DFT results

Within rev-vdW-DF2, the surface reaction PH* → H* + P* on the Si-terminated MnP-type RhSi(011) surface (axes b < a < c) is found to have a TS P···H distance (bond cleavage) of 1.97 Å, a ν$_{imag}$ of the transition state (magnitude, slab frozen) of 629 cm^-1, a net adsorbate charge at the transition state from Bader analysis of -0.47 e and a ZPE difference between transition state and initial state of -0.08 eV.
PH* → H* + P* on Al-terminated θ-CuAl$_2$(001) was studied in rev-vdW-DF2, where its TS P···H distance (bond cleavage) equals 1.77 Å, its ν$_{imag}$ of the transition state (magnitude, slab frozen) equals 529 cm^-1, its net adsorbate charge at the transition state from Bader analysis equals -1.77 e and its ZPE difference between transition state and initial state equals -0.10 eV.
Within rev-vdW-DF2, decomposition of surface-bound PH$_3$ to PH$_2$* and H* on Ru/Si-terminated CsCl-type RuSi (110) (remark: the saddle is mainly another motion than the bond's breaking) is found to have a TS P···H distance (bond cleavage) of 1.48 Å, a ν$_{imag}$ of the transition state (magnitude, slab frozen) of 68 cm^-1, a net adsorbate charge at the transition state from Bader analysis of 0.10 e and a ZPE difference between transition state and initial state of -0.03 eV.
Within rev-vdW-DF2, the reaction PH* → H* + P* on Mo/N-terminated β-Mo2N(001) (remark: the saddle is mainly another motion than the bond's breaking) is found to have a TS P···H distance (bond cleavage) of 1.47 Å, a ν$_{imag}$ of the transition state (magnitude, slab frozen) of 511 cm^-1, a net adsorbate charge at the transition state from Bader analysis of -0.66 e and a ZPE difference between transition state and initial state of -0.04 eV.
Within rev-vdW-DF2, the dissociation of adsorbed PH$_2$ into adsorbed PH and H on Mo(110) is found to have a TS P···H distance (bond cleavage) of 1.69 Å, a ν$_{imag}$ of the transition state (magnitude, slab frozen) of 326 cm^-1, a net adsorbate charge at the transition state from Bader analysis of -0.66 e and a ZPE difference between transition state and initial state of -0.04 eV.